First-principles data

At the MN15-L level, orthorhombic Ba₂Se₃Sr₂Te (space group No. 47) shows a theoretical bandgap of 1.9 eV. At the rVV10 level, trigonal Mo₂S₅Ta₂Te₃ (space group No. 156) shows a theoretical bandgap of 0.0 eV.